At the PBEsol level, intermetallic LaMgCo2 (No. 51) shows a bulk modulus of 67 GPa.

According to r²SCAN+U, manganese vanadium oxide (Mn4VO5) (No. 87) has a theoretical band gap of 1.12 eV.

According to r2SCAN, the (100) surface of Mn3Cu2 (I4/mmm) has a work function of 3.93 eV.

At the r²SCAN+rVV10 level, copper telluride (Cu5Te2) (No. 166) (without spin polarization) shows a density of 7.88 g/cm³, a cohesive energy of 3.70 eV/atom and a states at Fermi level of 0.369 per eV per atom.

At the r²SCAN+rVV10 level, intermetallic Cr2SnBi4 (No. 11) shows a volume of 28.3 Å³ per atom.

At the r2SCAN level, yttrium titanium nitride (YTiN2) (No. 194) shows a density of 5.77 g/cm³, an energy above competing phases of 249 meV/atom, a cohesive energy of 6.30 eV/atom and a states at Fermi level of 0.28 per eV per atom.

At the r²SCAN+rVV10 level, a (100)-oriented HfRb2TeO6 surface (No. 225) shows an ionization energy of 4.66 eV.

At the r²SCAN+rVV10 level, rhenium palladium phosphide (RePdP2) (No. 58) shows a volume of 15.5 Å³ per atom.

At the PBEsol level, the (001) surface of Ni9Sn (P4/mmm) shows a surface energy of 1.92 J/m².

At the r²SCAN+rVV10 level, the (10-14) surface of As7Te7Cl6F (R3) (remark: perhaps lowered by a distortion) shows a surface energy of 0.31 J/m².

According to r2SCAN, lutetium oxide (Lu3O4) (No. 12) has a formation energy of -3.61 eV per atom.

At the r²SCAN+rVV10 level, bismuth telluride (BiTe2) (No. 1) (without spin polarization) shows a density of 6.88 g/cm³ and a cohesive energy of 2.65 eV/atom.

According to r²SCAN+rVV10, magnesium polonide (No. 216) has a density of 5.33 g/cm³, an energy above competing phases of -367 meV/atom and a cohesive energy of 2.86 eV/atom. In experiments on MgPo (NiAs type, P63/mmc), the density is 6.7 g/cm³ (calculated from lattice parameters).

According to r2SCAN, ZnAl2SiO6 (P-31m) has a magnetic moment of 0.00 μB per atom.

According to r²SCAN+rVV10, a (103)-oriented intermetallic NbMn2 surface (No. 139) has a work function of 4.52 eV.

According to r2SCAN, Cs4TeS (No. 123) has a formation energy of -1.22 eV per atom.